r²SCAN molecular dynamics gives one impact of a neutral 25 eV Ar atom on α-cristobalite SiO2(101) with 4.9 OCH3 per nm² (incident along the normal, on a line that passes 2.00 Å from H 1.9 Å above the top and 1.51 Å from H 0.6 Å above the top, slab at 0 K, depths below the host's highest atom, negative above it) (remark: the total energy wasn't well conserved; one trajectory, not a mean) a PE gain (t = 37.5 fs) of 2.92 eV, a PE gain (t = 44 fs) of 2.85 eV, a PE gain (t = 66.1 fs) of 6.99 eV, a PE gain (t = 93 fs) of 10.66 eV, a PE gain (t = 103.2 fs) of 12.77 eV and a PE gain (t = 171.6 fs) of 8.77 eV. r²SCAN molecular dynamics gives one impact of a neutral 50 eV Ar atom on hydroxylated m-HfO2(-111) slab, 2.3 OH nm⁻² terminal and 2.3 OH nm⁻² bridging (incident along the normal, aimed at a point 0.1 Å from the highest Hf atom, on a line that passes 1.78 Å from O 0.7 Å below the top and 0.10 Å from Hf 1.7 Å below the top, slab at 0 K, depths below the host's highest atom, negative above it) (remark: the pseudopotentials make the closest collision's repulsion too high; the total energy wasn't well conserved; one trajectory, not a mean) a PE gain (t = 26.7 fs) of 14.70 eV, a PE gain (t = 34.1 fs) of 3.82 eV, a PE gain (t = 40.5 fs) of 4.96 eV, a PE gain (t = 46.9 fs) of 6.23 eV, a PE gain (t = 87.4 fs) of 17.21 eV and a PE gain (t = 451.8 fs) of 9.95 eV.